First-principles data

With r²SCAN+rVV10, we obtain for VCs4S4 (P42/nmc) a Curie temperature of 3.9 K, a mean field temperature of 5.3 K, a Curie Weiss temperature of 5.3 K, a magnon bandwidth of 6.1 meV, a spin wave stiffness of 24 meV Å² and an exchange stiffness of 0.03 pJ/m.
Calculations on SnCo3La2 (R-3m) with r2SCAN yield a Curie temperature of 460 K, a mean field temperature of 912 K, a Curie Weiss temperature of 912 K and a magnon bandwidth of 591 meV.
Calculations on KPtTeO6 (P312) with r2SCAN yield a Curie temperature of 23 K, a mean field temperature of 47 K, a Curie Weiss temperature of 47 K and a magnon bandwidth of 58 meV.
With r²SCAN+U, we obtain for Pt7Eu3B2 (R-3m) a Curie temperature of 77 K, a mean field temperature of 99 K, a Curie Weiss temperature of 99 K and a magnon bandwidth of 13 meV.
With r2SCAN, we obtain for Cu2AsCl6 (C2/c) a Curie temperature of 47 K, a mean field temperature of 123 K, a Curie Weiss temperature of 123 K and a magnon bandwidth of 266 meV.
Calculations on Mo2NiBaO8 (R-3) with r²SCAN+U yield a Curie temperature of 4.5 K, a mean field temperature of 9.5 K, a Curie Weiss temperature of 9.5 K and a magnon bandwidth of 3.7 meV.
Calculations on MoSnCrO6 (P42nm) with r²SCAN+U yield a Curie temperature of 74 K, a mean field temperature of 138 K, a Curie Weiss temperature of 88 K, a magnon bandwidth of 107 meV, a spin wave stiffness of 50 meV Å² and an exchange stiffness of 0.81 pJ/m.
Calculations on AlMnCl6 (C2) with r²SCAN+U+rVV10 yield a Curie temperature of 11 K, a mean field temperature of 15 K, a Curie Weiss temperature of 15 K, a magnon bandwidth of 3.1 meV, a spin wave stiffness of 13 meV Å² and an exchange stiffness of 0.12 pJ/m.